formula  system  theory  remark  reaction enthalpy at 298 K [eV]
reaction Mo(CH2CHCH2)4(g) + (CH3)3CNH2(g) → Mo(s) + 14/3 CH3CHCH2(g) + CH3CN(g)  -  ωB97M(2) with measured sublimation enthalpies  the same calculation in ωB97M-V missed its lab check  0.01
reaction RhCp(CO)2(g) + 5 HCOOH(g) → Rh(s) + 12 CO(g) + 15/2 H2(g)  -  ωB97M-V with measured sublimation enthalpies  this method missed its lab check  7.54
reaction Ru(PhEt)(chd)(g) + 22 O3(g) → Ru(s) + C6H6(g) + 8 CO2(g) + 22 O2(g) + 6 H2O(g)  PhEt: ethylbenzene, chd: 1,3-cyclohexadiene  ωB97M-V with measured sublimation enthalpies  this method missed its lab check  -89.90
reaction Ir(acac)3(g) + 9/2 CH3CH(CH3)OH(g) → Ir(s) + 9/2 CH3C(CH3)O(g) + 6 CH3CHO(g) + 3/2 C2H4(g)  acac: acetylacetonate  ωB97M-V with measured sublimation enthalpies  this method missed its lab check  4.15